Simulation summary

entrance complex for the ZnCl + SiCl4 abstraction channel of the gas-phase ZnCl2 + SiCl3 reaction, spin doublet; r2SCAN-D4//ωB97X-D3(BJ) (remark: not checked against measurements); enthalpy minus the summed enthalpies of the isolated reactants, all at 298 K -22.5 kJ/mol